At the r²SCAN+rVV10 level, the (110) face of francium sodium aluminum chloride Fr2NaAlCl6 (space group Fm-3m) (14.6 Å slab) shows an electron affinity of 2.42 eV.